Simulation summary

Fe3V2W(PO4)6 (space group R3) by r2SCAN+U → modulus of the Fe atomic spin moment with SO coupling 4.00 Bohr magnetons, modulus of the V atomic spin moment with SO coupling 2.26 Bohr magnetons, modulus of the W atomic spin moment with SO coupling 0.41 Bohr magnetons, total spin moment M<sub>spin</sub> with spin–orbit coupling (SOC) 4.05 μB per formula unit
V3FePt6 (space group P21/m) by DFT-r2SCAN → modulus of the Fe atomic spin moment with SO coupling 3.21 Bohr magnetons, total spin moment M<sub>spin</sub> with spin–orbit coupling (SOC) 0.24 μB per formula unit
AcBiCr2O6 (space group R3) by r2SCAN+U → modulus of the Cr atomic spin moment with SO coupling 2.38 Bohr magnetons
Ce4US10 (space group I4/m) by DFT-r2SCAN → modulus of the U atomic spin moment with SO coupling 1.57 Bohr magnetons, total spin moment M<sub>spin</sub> with spin–orbit coupling (SOC) 1.82 μB per formula unit
Li2NbI6 (space group R-3) by r2SCAN+rVV10 → modulus of the Nb atomic spin moment with SO coupling 0.81 Bohr magnetons, total spin moment M<sub>spin</sub> with spin–orbit coupling (SOC) 1.01 μB per formula unit
VMn<sub>3</sub>Ir<sub>12</sub> (space group P4/mmm) by DFT-r2SCAN → modulus of the V atomic spin moment with SO coupling 0.18 Bohr magnetons, modulus of the Mn atomic spin moment with SO coupling 3.45 Bohr magnetons, total spin moment M<sub>spin</sub> with spin–orbit coupling (SOC) 2.83 μB per formula unit
Ba<sub>3</sub>Yb<sub>2</sub>O<sub>5</sub>Cl<sub>2</sub> (space group I4/mmm) by DFT-r2SCAN → modulus of the Yb atomic spin moment with SO coupling 0.85 Bohr magnetons
TlCuRhBr<sub>6</sub> (space group C2) by r2SCAN+rVV10 → modulus of the Cu atomic spin moment with SO coupling 0.48 Bohr magnetons